## AgIn7Si4F24 (P-43m, #215)
PBE0 results
crystallographic density Dx: 3.97 g/cm^3
energy relative to competing phases: 42 meV per atom

## LaMgAg(0001) (P-62m, #189)
r2SCAN results
surface energy per unit area: 0.93 J/m^2

## HfZr3O(12-32) (R-3, #148)
r2SCAN results
surface energy per unit area: 1.98 J/m^2

## ordered Mg0.2Cd0.8Te (I-4, #82)
HSE06 results
calculated energy gap: 1.86 eV

## ordered Hf0.5Zr0.5B2 (Pmmm, #47)
r2SCAN results
γ (most stable face and termination): 3.01 J/m^2
work function Φ for the most stable facet and termination: 4.16 eV

## ordered Sc0.5Al0.5N (Pna21, #33)
HSE06 results
net magnetization: 0.00 μ_B/atom

## CeAgSb2 (P4/nmm)
r2SCAN results
E_f: -0.79 eV atom⁻¹

## α-copper iodate(100)
r2SCAN+U results
surface energy per unit area: 0.44 J/m^2

## Li5GaGe2O8 (P21), (102) surface
r2SCAN results
surface energy per unit area: 0.85 J/m^2

## stannite Ag2CdGeSe4 (I-42m)
r2SCAN results
minimum surface energy among terminations of the (001) plane: 0.226 J/m^2

## Hg2ZnTe3 (Cc, #9)
r2SCAN results
E_f: -0.32 eV atom⁻¹

## Ca2Au6Sn (P-3m1)
r2SCAN results
E_f: -0.57 eV atom⁻¹

## Ag2ZnSiS4 (Pc)
HSE06 with spin-orbit coupling where it matters, averaged at 300 K, over all directions results
direction-averaged hole mass from HSE06: 1.12 m0

## ZnIn4P4S (R3m, #160), As_S
a hydrogen-like model (on r2SCAN+rVV10's band mass) results
remark: a hydrogen-like estimate
energy of the defect's acceptor level (E_VBM = 0): 0.05 eV
deepest defect level measured from the nearest band edge: 0.05 eV

## Sc5AsSe4 (I4/m, #87)
r2SCAN+rVV10 results
E_f: -1.82 eV atom⁻¹

## MAX-phase Ti2AlN(0001)
r2SCAN results
surface energy per unit area: 2.37 J/m^2